crystal, symmetry, case, functional, result
NpAlGa, No. 191, P6/mmm order with 40% unlike pairs, HISS, calculated band gap 0.00 eV
Zn3STe2, No. 44, -, AK13, hole mass (harmonic mean over directions) 0.364 m_e
CoNi3, No. 139, -, EAM (force field), volume 11.0 Å³ per atom
chalcopyrite-type CuPN2, -, -, vdW-DF2, bulk modulus 174 GPa
Au2HgGeS4, No. 121, -, HSE06, volume 22.8 Å³ per atom
Be2Hg3SSe4, R3m, -, MACE-MPA-0 (machine-learned potential), bulk modulus 51 GPa
Au3AgIn3Sb2, I-4m2, -3% biaxial strain in the (110) plane, PET-OMAD-S (machine-learned potential), "energy relative to the unstrained cell 7.462 meV/atom; mean in-plane stress, positive in tension -1.775 GPa"
C2H6N10O2, No. 2, +2% biaxial strain in the (001) plane, HSE06+D3, calculated band gap 4.73 eV
PbMg7S6Se2, P3m1, -, HSE06, energy of formation -1.34 eV per atom
La3Hg3Sb4, No. 220, -, r2SCAN+D4, density of states within about 0.4 eV of the Fermi level 0.525 states/eV per atom
MgGa2HfO6, No. 146, "+3% uniaxial strain along [0001], other dimensions held", r2SCAN, "energy relative to the unstrained cell 8.117 meV/atom; uniaxial stress, positive in tension 8.282 GPa"
Mg2Zn3SeSTe3, No. 20, -, GW (G0W0 from r2SCAN), calculated smallest direct gap 2.966 eV